Simulation summary

monoclinic Nb2O5 (100) covered by tetragonal ZnF2 (101) / r²SCAN+rVV10 with HSE06 band edges / valence-band edge of ZnF2 above that of Nb2O5 -0.998 eV / conduction-band edge of ZnF2 above that of Nb2O5 1.05 eV
Cmce KO(111) on P63/mmc MoTe2(0001) / r²SCAN+rVV10 with HSE06 band edges / valence-band edge of KO above that of MoTe2 0.0662 eV / conduction-band edge of KO above that of MoTe2 3.09 eV
orthorhombic BiCuS2 (001) covered by cubic Mg3P2 (100) / r²SCAN+rVV10 with HSE06 band edges / valence-band edge of Mg3P2 above that of BiCuS2 -0.102 eV / conduction-band edge of Mg3P2 above that of BiCuS2 0.928 eV
tetragonal K2PdCl4 (111) covered by trigonal Nd2O2Se (01-11) / r²SCAN+rVV10 with HSE06 band edges (remark: 4f levels left out) / valence-band edge of Nd2O2Se above that of K2PdCl4 2.22 eV / conduction-band edge of Nd2O2Se above that of K2PdCl4 2.16 eV
cubic SrTiO3 (100) covered by cubic NaH (100) / r²SCAN+rVV10 with HSE06 band edges / valence-band edge of NaH above that of SrTiO3 0.0100 eV / conduction-band edge of NaH above that of SrTiO3 1.57 eV
hexagonal CdS (0001)A covered by hexagonal MoS2 (0001) / r²SCAN+rVV10 with HSE06 band edges / valence-band edge of MoS2 above that of CdS 0.186 eV / conduction-band edge of MoS2 above that of CdS -0.560 eV
cubic TiPtGe (110) covered by rhombohedral B6P (10-11) / r²SCAN+rVV10 with HSE06 band edges / valence-band edge of B6P above that of TiPtGe -1.35 eV / conduction-band edge of B6P above that of TiPtGe 0.344 eV
cubic KNiF3 (100) covered by orthorhombic SiSe2 (110) / r²SCAN+rVV10 with HSE06 band edges / valence-band edge of SiSe2 above that of KNiF3 1.29 eV / conduction-band edge of SiSe2 above that of KNiF3 -2.30 eV